DFT results

Calculations on Sn at the (11-23)[1-100] symmetric tilt grain boundary in hcp Ru (one solute atom per 0.83 nm²) with DFT-r2SCAN (remark: not checked against measurements; the host has moments that may be an artifact) yield a free-surface segregation energy from a substitutional site in bulk Ru (negative if bound) (solute at its most stable site on either fracture surface) of -3.12 eV.